- Ta (space group #136), Co interstitial migration: DFT-r2SCAN Bader charge of Co (at the transition state) -1.39 e, magnetic moment of Co (at the transition state) 0.0 μB, relaxation volume (at the transition state) 14.9 Å³, shortest Co-Ta distance (at the transition state) 2.22 Å
- bare Co(0001), surface Co atom (bonded to 9 Co, and to S of the adsorbate; 0.1 Å above the adsorbate-free surface's top heavy atom; one of 2 alike) beside intact adsorbed MeSH, coverage 1.19 per nm²: r2SCAN on r2SCAN+rVV10 geometries (remark: at best metastable, as a reacted form is lower) Bader charge of Co (ground state) 0.04 e, Bader charge of Co (with the core hole, counting its charge) -0.05 e, local spin moment of Co (ground state) 1.65 μB, local spin moment of Co (with the core hole) 0.43 μB
- added Co atom in a-SiN:H (H content 20 at.%), +1 charge state, average over supercells: DFT-r2SCAN (remark: the glass is a bond-switching model) Bader charge of Co (at the start of migration) 0.70 e, net spin moment (at the start of migration) 2 μB, distance from Co to its nearest atom (at the start of migration) 1.70 Å, strain energy of the glass (at the start of migration) 1.15 eV
- clean Si-Co-Si trilayer-terminated CoSi$_{2}$(111), surface Co atom (bonded to 7 Si, and to Si of the adsorbate; 0.5 Å below the adsorbate-free surface's top heavy atom) beside intact adsorbed SiCl2, coverage = 0.91/nm2: r2SCAN on r2SCAN+rVV10 geometries Bader charge of Co (ground state) -1.11 e, Bader charge of Co (with the core hole, counting its charge) -0.81 e
- an extra Co atom in hydrogenated amorphous silicon carbonitride (SiCN:H) with 39% H, charge +1, mean over cells: DFT-r2SCAN (remark: the glass is a bond-switching model) Bader charge of Co (at the start of migration) 0.65 e, net spin moment (at the start of migration) 2 μB, distance from Co to its nearest atom (at the start of migration) 1.81 Å, strain energy of the glass (at the start of migration) 0.67 eV